With r2SCAN, we obtain for Si(Fe) in L12 Fe3Ge (1 of 24 replaced) an electronic DOS in a window of about ±0.4 eV centered on the Fermi energy of 0.587 states/eV per atom, a spin polarisation of the electronic states near the Fermi level of -27.84 %, a total magnetic moment per cell of 54.39 Bohr magnetons and a maximum atom-resolved spin moment of 2.717 Bohr magnetons.